DFT results

Ti2MoC2N (P63/mmc), (10-12) surface; DFT (r2SCAN); workfunction: 4.25 eV
Ta2N (P42/mnm), (310) surface; DFT (r2SCAN); workfunction: 4.36 eV